Computed values

1. trigonal Mo1 Te4 Ti1 (space group P-3m1, trigonal), on the lattice of HfTiTe4: LDA (VWN) calculated energy gap 0.00 eV
2. monoclinic Ni1 Sb1 Se4 (space group P2/m, monoclinic), +2.25% biaxial strain in the (001) plane, other dimensions held: DFT (PBEsol) calculated energy gap 0.00 eV
3. rhombohedral As1 Mg1 P1 Si1 (space group R3m, rhombohedral): revTPSS calculated energy gap 0.00 eV
4. trigonal Bi2 Ca1 Mg2 (space group P-3m1, trigonal), -1% uniaxial strain along [1-100]: DFT (PBE) calculated energy gap 0.58 eV